DFT results

Q: What does r2SCAN meta-GGA give for NiRh2Zn4 in I4/mmm?
A: The width of hyperbolic range is 0.00 eV and the mean interband ε2 from 800 to 2500 nm is 32.

Task: estimate the r2SCAN meta-GGA result for LaMg$_{2}$Zn$_{3}$ in P6/mmm.
Answer: width of hyperbolic range 0.00 eV and mean interband ε2 from 800 to 2500 nm 36

Q: What does r2SCAN meta-GGA give for MnNi$_{9}$Si$_{2}$ in P4/mmm?
A: The width of hyperbolic range is 0.00 eV and the mean interband ε2 from 800 to 2500 nm is 55.

Task: estimate the r2SCAN meta-GGA result for CaZn4 in Cmcm.
Answer: width of hyperbolic range 0.00 eV and mean interband ε2 from 800 to 2500 nm 41

Task: estimate the r2SCAN+rVV10 result for Y$_{4}$AsTe$_{3}$ in I4/mmm.
Answer: width of hyperbolic range 0.00 eV and mean interband ε2 from 800 to 2500 nm 14

Task: estimate the r2SCAN meta-GGA result for Mg$_{6}$Rh$_{5}$Pt in Immm.
Answer: width of hyperbolic range 0.00 eV and mean interband ε2 from 800 to 2500 nm 17

Q: What does r2SCAN meta-GGA give for Ca$_{2}$AgIn in Pmma?
A: The width of hyperbolic range is 0.00 eV and the mean interband ε2 from 800 to 2500 nm is 20.

Q: What does r2SCAN meta-GGA give for LaCuGa$_{11}$ in C2/m?
A: The width of hyperbolic range is 0.00 eV and the mean interband ε2 from 800 to 2500 nm is 105.

Q: What does r2SCAN meta-GGA give for Y$_{4}$NiCu$_{3}$ in Pm?
A: The width of hyperbolic range is 0.00 eV and the mean interband ε2 from 800 to 2500 nm is 43.

Q: What does r2SCAN meta-GGA give for Y$_{3}$Ni$_{3}$Ga$_{8}$ in C2/m?
A: The width of hyperbolic range is 0.00 eV and the mean interband ε2 from 800 to 2500 nm is 41.

Task: estimate the r2SCAN meta-GGA result for Zr$_{2}$Pd$_{2}$Al in C2/c.
Answer: width of hyperbolic range 0.00 eV and mean interband ε2 from 800 to 2500 nm 50

Task: estimate the r2SCAN meta-GGA result for Ti$_{6}$MnSe$_{2}$ in P$\bar{6}$2m.
Answer: width of hyperbolic range 0.00 eV and mean interband ε2 from 800 to 2500 nm 46

Q: What does r2SCAN meta-GGA give for CaZn8 in I4/mmm?
A: The width of hyperbolic range is 0.00 eV and the mean interband ε2 from 800 to 2500 nm is 82.

Task: estimate the r2SCAN meta-GGA result for Pd$_{7}$AsP$_{2}$ in I4/mmm.
Answer: width of hyperbolic range 0.05 eV and mean interband ε2 from 800 to 2500 nm 48

Task: estimate the r2SCAN+rVV10 result for AgZr$_{4}$Se$_{8}$ in R$\bar{3}$m.
Answer: width of hyperbolic range 0.34 eV and mean interband ε2 from 800 to 2500 nm 0.56

Task: estimate the r2SCAN meta-GGA result for Ba$_{2}$Ag$_{3}$Ga$_{5}$ in P$\bar{4}$m2.
Answer: width of hyperbolic range 0.00 eV and mean interband ε2 from 800 to 2500 nm 34

Q: What does r2SCAN meta-GGA give for La$_{5}$Cu$_{2}$Ga$_{5}$ in C2/m?
A: The width of hyperbolic range is 0.00 eV and the mean interband ε2 from 800 to 2500 nm is 42.

Task: estimate the r2SCAN meta-GGA result for Dy$_{2}$Au$_{2}$In in P4/mbm.
Answer: width of hyperbolic range 0.00 eV and mean interband ε2 from 800 to 2500 nm 39

Q: What does r2SCAN meta-GGA give for Ca5CuZn4 in P4/mmm?
A: The width of hyperbolic range is 0.00 eV and the mean interband ε2 from 800 to 2500 nm is 12.

Q: What does r2SCAN meta-GGA give for Ca$_{2}$PdZn$_{2}$ in C2/c?
A: The width of hyperbolic range is 0.00 eV and the mean interband ε2 from 800 to 2500 nm is 47.

Task: estimate the r2SCAN meta-GGA result for Hf12In3Al in P4/mmm.
Answer: width of hyperbolic range 0.00 eV and mean interband ε2 from 800 to 2500 nm 49

Task: estimate the r2SCAN meta-GGA result for LaMgCu$_{4}$Al$_{2}$ in R$\bar{3}$m.
Answer: width of hyperbolic range 0.00 eV and mean interband ε2 from 800 to 2500 nm 33

Q: What does r2SCAN meta-GGA give for Sc$_{2}$Pd$_{4}$Al$_{3}$ in Cmce?
A: The width of hyperbolic range is 0.00 eV and the mean interband ε2 from 800 to 2500 nm is 40.

Task: estimate the r2SCAN meta-GGA result for Mg6PtAg5 in Cmmm.
Answer: width of hyperbolic range 0.00 eV and mean interband ε2 from 800 to 2500 nm 21

Task: estimate the r2SCAN meta-GGA result for Sr$_{4}$Sn$_{5}$Si$_{2}$ in P2/m.
Answer: width of hyperbolic range 0.00 eV and mean interband ε2 from 800 to 2500 nm 30

Task: estimate the r2SCAN meta-GGA result for Ba$_{2}$PdZn$_{2}$ in C2/m.
Answer: width of hyperbolic range 0.00 eV and mean interband ε2 from 800 to 2500 nm 35

Task: estimate the r2SCAN meta-GGA result for La$_{4}$MgZn$_{2}$Ga in R$\bar{3}$m.
Answer: width of hyperbolic range 0.00 eV and mean interband ε2 from 800 to 2500 nm 30

Task: estimate the r2SCAN meta-GGA result for Ca4Cu3Ga in Pmm2.
Answer: width of hyperbolic range 0.00 eV and mean interband ε2 from 800 to 2500 nm 31

Q: What does r2SCAN meta-GGA give for ZnGa in P4/mmm?
A: The width of hyperbolic range is 0.00 eV and the mean interband ε2 from 800 to 2500 nm is 28.

Task: estimate the r2SCAN meta-GGA result for Mg$_{14}$GaAl in P$\bar{6}$m2.
Answer: width of hyperbolic range 0.00 eV and mean interband ε2 from 800 to 2500 nm 87

Task: estimate the r2SCAN meta-GGA result for CrNi$_{9}$Zn$_{2}$ in P4/mmm.
Answer: width of hyperbolic range 0.00 eV and mean interband ε2 from 800 to 2500 nm 68

Task: estimate the r2SCAN meta-GGA result for Y$_{2}$Pt$_{4}$Ga$_{3}$Sn in P$\bar{4}$m2.
Answer: width of hyperbolic range 0.00 eV and mean interband ε2 from 800 to 2500 nm 40